DFT results

r2SCAN+U+rVV10 gives Fe2OF4·4H2O (C2/m) a density of 2.83 g/cm³.
DFT (r2SCAN) gives cubic LiAl3P2S2 (F-43m, #216) a formation energy of -0.9 eV/atom.